Computed values

Ru$_3$Al$_2$B$_2$ in Cmmm, (1 0 0) surface plane, 7.6 Å film | vdW-DF3-opt2 | computed band gap 0.00 eV
Li$_3$VOF$_5$ in P1, neutral Li monovacancy (site 1 of 3), 30-atom cell | PBEsol | net spin moment of the cell 2 μB | largest spin moment on one atom 0.545 μB
CaMgIn in P-62m | vdW-DF2 (remark: doubtful) | density of states within about 0.2 eV of the Fermi level 0.594 states/eV per atom
HgZnSe$_2$ in Pmn2$_1$, neutral interstitial F, 32-atom cell, from the pure elements | LDA (remark: doubtful: it includes the strain energy of another functional's geometry) | defect formation energy -1.87 eV
CdZn2S3 in Imm2, (100) surface, 9.7 Å film | r2SCAN | ionization potential 6.24 eV
Ag$_3$Te in I4/mmm, (1 0 0) surface plane, 6.4 Å film | EV93 | density of states within about 0.2 eV of the Fermi level 0.194 states/eV per atom
Ta3NbCo8Ga4 in Pm-3m | PBEsol+DMFT | largest lasting moment of a d shell in the paramagnet 0.491 μB | largest instantaneous moment of a d shell 1.694 μB | mass enhancement of the quasiparticles 1.879
LaRhIn2 in Cmcm, (001) surface, 15.8 Å film | HISS | computed band gap 0.00 eV
Co$_2$Pt$_2$Cu in Imm2, (1 1 0) surface plane, 8.5 Å film | HISS (remark: doubtful: the run may have ended in a false, metastable or unconverged electronic or spin state) | work function 4.93 eV
Ca$_2$NiN$_2$ in I4/mmm, O-for-N substitution, 1 in 12 | HSE06 | computed widest gap near the Fermi level 2.043 eV | computed gap between filled and empty levels 2.043 eV | net spin moment of the cell 1 μB | largest spin moment on one atom 1.320 μB
zircon-type ScVO4 in I41/amd, Ir substituting for Sc, 1 in 6 | PBEsol | substitution energy 9.64 eV
Ir$_3$Ni in P4/mmm, (1 1 0) surface plane, 7.6 Å film | vdW-DF-cx | work function 5.32 eV
Ba$_3$MoO$_6$ in C2/m | r2SCAN | mean electron mass 0.88 electron masses
Ag$_5$Se$_2$S in Imm2 | PET-OMAD-S (machine-learned potential) | volume 20.6 Å³ per atom
iron(II,III) oxide in I4$_1$/amd | mBEEF | density of states within about 0.4 eV of the Fermi level 0.501 states/eV per atom | spin polarisation near the Fermi level -99.93 % | largest spin moment on one atom 4.048 μB [experimental value: Fe3O4 (Fd-3m): ordered moment = 3.6 μB (single crystal, for Fe, 298 K, B (octahedral) site, possibly 1.2% Ti, room temperature uncertain)]
Hf4CuP in P4/mcc, (101) surface, 8.1 Å film | optB86b-vdW | density of states within about 0.2 eV of the Fermi level 0.945 states/eV per atom